crystal	symmetry	case	functional	remark	⁹¹Zr anisotropic hyperfine coupling constant b (A∥ = a + 2b) [MHz]
HfZrO4	Pc	vacancy of O, polar orthorhombic phase, Hf and Zr in alternate (001) planes, charge +1, spin 1/2, on the O site with 1 Hf and 2 Zr at a mean 2.11 Å, about C1 symmetry, nucleus: Zr with 6 O at 2.01 to 2.25 Å, 3.94 Å from the atom with the most spin	HSE06	the isotropic part lacks core polarization	-8.40
monoclinic ZrO2	-	As replacing O, charge +2, spin 1/2, on the O site with 3 Zr at a mean 2.09 Å, about C1 symmetry, nucleus: Zr with 6 O at 2.05 to 2.21 Å and 1 As at 2.58 Å, 2.58 Å from the atom with the most spin	DD-PBE0 on HSE06 geometries	this charge is never the stable one; the isotropic part lacks core polarization	-5.62